At the DFT (r2SCAN) level, P substituting for Ti at the coincidence interface of C54 TiSi2(001) with Si-terminated 3C-SiC(111) (one solute atom per 0.59 nm², matched at 3:7 surface cells, rotated by 10.7°, SiC strained by 1.6% and 1%, with a the shortest axis and c the longest) (remark: not checked against measurements; an idealized interface, with no sites tried inside the SiC; the two sides sheared, so it depends on the coverage) shows a free-surface segregation energy (substitutional, bulk TiSi2 reference, solute on the TiSi2 fracture face, negative = binding) of -3.82 eV.